DFT results

At the HSE06 on r2SCAN geometries level, R3m InGaZnO4 with 6.25% of the O atoms replaced by I (3.1×10²¹ cm⁻³) (Ga, Zn in separate layers, ordered array of neutral dopants, site adjacent to 1 Ga and 3 Zn atoms, undoped-host r2SCAN cell, SOC off) (remark: not checked against measurements; the structure may be peculiar to so small a cell; its carriers are neither clearly free nor bound; the valence band edge is ill-defined) shows a calculated mean height above the valence band edge of the impurity band in the forbidden gap of 0.22 eV, a calculated E_min − E_VBM for the impurity band in the gap of -0.01 eV, a calculated E_max(in-gap impurity band) − Ev of 0.38 eV, a proportion of in-gap impurity band states occupied by electrons of 100 %, a projection of the in-gap impurity band onto the I atom of 36 % and an in-gap IB weight on the NN atoms of I of 10 %.

According to rev-vdW-DF2, NiCp(NO) adsorbed on Ni-terminated δ-Ni2Si(100) (axes b < a < c) precovered with 2.9 N(CH3)2 per nm² (1.05 nm² cell) (remark: this method missed its lab check on clean surfaces; the layer rearranges into a higher form than its reference, and a lower one may exist; an adsorbate's ring lies on the surface, and has nearly left its metal) has an adsorbate binding energy (negative = attractive) of -2.20 eV and an adsorption energy penalty vs. the clean surface (positive = weaker binding) of 0.74 eV.

According to PBEsol ΔSCF on HSE06 geometries, a Si atom (bonded to 1 H at 1.47 Å, 1 O at 1.66 Å and 2 N at 1.70 to 1.71 Å; 2.1 Å from the defect's centre; 3.5 Å into the amorphous Si2N2O from the interface) at an N vacancy (charge 0; spin moment 1 μB; 2.7 Å into the amorphous Si2N2O from the interface) in a stack of Si2N2O on Si(001) (remark: atoms' shifts narrowly missed their lab check; one small model of the interface; atoms move off their sites; the frozen core made Si's shifts 12% too large in test molecules; includes this model's interface dipole) has an initial-state contribution to the Si 2p core-level shift relative to the mean line position inside the defect-free Si of 0.70 eV and a Si 2p BE shift due to core-hole screening, relative to the mean line inside the Si in the absence of the defect of 1.54 eV.

At the r2SCAN on r2SCAN+rVV10 geometries level, a Cl atom (in AlCl2; bonded to Al; accepting an H bond from O; one of 2 alike) of the adsorbed product of the step O-H* + AlCl3 → O-AlCl2* + HCl on hydroxyl-terminated hexagonal La2O3(0001) with a surface OH density of 10.0 nm⁻² (surface coverage 0.83 nm⁻²) (remark: one of several forms of this termination; the surface is metastable, as it has a lower form; the product may have lower forms) shows a net Bader charge of the chlorine atom in the ground state of -0.83 e and an initial-state Cl 2p3/2 CLS range over like atoms (max − min) of 0.08 eV.

At the one-shot HSE06 on r2SCAN+rVV10 orbitals and geometries level, an unsupported 6-cation-layer HfO2 (111) slab cleaved from the monoclinic P21/c phase (2 substitutional Al (Hf site, second cation layer) and 1 V_O per 49 Å² supercell, clean slab) (remark: the same calculation in r2SCAN+rVV10 missed its lab check) shows an Al segregation energy ΔE_seg (mid-film reference, negative when energetically preferred) of -0.503 eV per Al.

At the DFT-r2SCAN level, interstitial F at the core of the basal 90° Shockley partial dislocation with Si core atoms in SiC (silicon carbide) [P63mc] (4H polytype, Burgers vector 1/3⟨1-100⟩, line along ⟨11-20⟩, glide plane (0001), core structure: glide set, with the double-period reconstruction, one defect per 12.3 Å of line) (remark: this method missed its lab check in Si) shows a defect–dislocation binding energy at EF = EV + 0.48 eV, positive for attraction of 4.16 eV and a defect–dislocation binding energy at EF = EV + 2.4 eV, positive for attraction of 1.83 eV.

At the DFT-HSE06 level, a complex of a substitutional In impurity at the Hf site and a substitutional C impurity at the O site (In_Hf–C_O) in monoclinic hafnium oxide (most favourable atomic arrangement for each defect charge) (remark: the pair may not be bound; not checked against measurements) shows a ΔE_form at ε_vol = -1.5% (hydrostatic), q = -3, EF at VBM of 317 meV, a ΔE_form at ε_vol = +1.5% (hydrostatic), q = -3, EF at VBM of -263 meV, a formation energy at -2% (001) biaxial strain relative to the unstrained crystal, charge state -3, Fermi level at the valence band maximum of 605 meV, a formation energy at +2% (001) biaxial strain relative to the unstrained crystal, charge state -3, Fermi level at the valence band maximum of -525 meV, a change in defect formation energy at -1% strain under uniaxial stress along [100], charge state -3, Fermi level at the VBM of 213 meV and a change in defect formation energy at +1% strain under uniaxial stress along [100], charge state -3, Fermi level at the VBM of -208 meV.

According to LC-ωPBE-D3(BJ)/SMD//B3LYP-D4, Si-N bond breaking by OH⁻(aq) in SiCN modeled as a Si(OH)3-N(CH3)SiH3 cluster (extra explicit waters: 3, etchant: 1 M, mechanism: associative) (remark: this method missed its lab check) has a reactant-complex free energy at 25 °C, referenced to the free reactants of -9.0 kJ/mol, a relative Gibbs energy of TS1 (Si-O formation, 25 °C, separated reactants taken as zero) of 53.8 kJ/mol, a ΔG of the first intermediate (adduct) vs. separated reactants at 25 °C of 28.4 kJ/mol, a free energy of the hydrogen-transfer transition state TS2 with respect to the isolated reactants at 25 °C of 45.6 kJ/mol, a ΔG(separated reactants → adduct Int2) at 25 °C of 25.5 kJ/mol and a ΔG(separated reactants → Si-N cleavage TS3) at 25 °C of 40.0 kJ/mol.

At the DFT-r2SCAN level, near-interface In_Hf in an a-HfO2/a-In3GaZn2O8 stack (layer: amorphous HfO2, distance from interface 2: 1.2 Å, bonded atoms: 6 O) (remark: one site in one model; involves a charge at which the stack's own anions bond to each other; the same calculation in HSE06 missed its lab check) shows an effective Hubbard correlation energy U of the defect at charge 0 of -0.22 eV.

According to LAK with a full core hole on r2SCAN geometries, an O atom (neighbours Zn at 1.95 Å (which has 4 O), Ga at 2.02 Å (4 O), Zn at 2.05 Å (4 O), Zn at 2.12 Å (4 O); 3.97 Å from the defect) at an O vacancy (charge +2; the missing O was bonded to 3 Ga; nearest metals Ga at 2.5 Å, Ga at 3.3 Å, Zn at 3.3 Å, Zn at 3.4 Å and Ga at 3.5 Å) in non-crystalline Ga-Zn oxide of metal composition Ga:Zn = 2:1 (spectrum broadened by 1 eV, photon energies calibrated using the experimental ZnO peak) (remark: not checked against measurements; a learned potential made the glass; includes a lasting rearrangement of the glass) has an O K-edge absorption cross section at the 1st of 3 peaks of 1.54 Mb, a maximum cross-section σ_max of O K-edge absorption peak 2 of 3 of 0.51 Mb and an O K-edge absorption cross section at the 3rd of 3 peaks of 0.46 Mb.

According to r2SCAN+rVV10//rev-vdW-DF2, an atomic P overlayer on Al/Cu-terminated η2-CuAl(001) (b < c < a setting) (simulation cell of 1.23 nm² in the surface plane) (remark: not checked against measurements; the surface itself rearranges; lies above a mixture of thinner and denser layers in rev-vdW-DF2; may be far too high, as forms that rebuild the surface were set aside) has a ΔEf per adsorbate at 12.2 nm^-2 vs. PH3(g) and H2(g), mean of -0.44 eV.

According to harmonic transition-state theory on r2SCAN+rVV10//rev-vdW-DF2, CH3C(O)CC(CH3)O(ads) → CH3CCC(CH3)O(ads) + O(ads) on CoSi2(110) with mixed Co/Si termination (remark: the same calculation in rev-vdW-DF2 missed its lab check on barriers) has a log10 of the reverse reaction rate per site in s⁻¹ at unit coverages and 300 °C of -1.3.